## non-crystalline HfO2 carrying 6.7 fluorine atoms per nm² of surface, Cl atom (bonded to Al) of intact adsorbed AlCl3, θ = 0.84 nm⁻²
HSE06 ΔSCF on r²SCAN+rVV10 geometries results
remark: not checked against measurements; one small patch, and a learned potential made the glass; the surface is metastable, as it has a lower form
Cl 2p3/2 core-electron binding energy shift (ΔCEBE) relative to Cl bound to Al in an isolated AlCl3 molecule: -0.80 eV

## Ir(111)-(2×2)-O (θ = 1/4, fcc sites), Cl atom (bonded to 3 Ir of the surface) of reacted SOCl2 (split into ClOS (on Ir and O) and Cl (on Ir)), θ = 0.98 nm⁻²
RPBE ΔSCF on r²SCAN+rVV10 geometries results
remark: not checked against measurements; other products may be lower
Cl 2p3/2 binding energy shift relative to Cl bonded to S in gas-phase SOCl2 (work function of the adsorbate-free surface added): -2.36 eV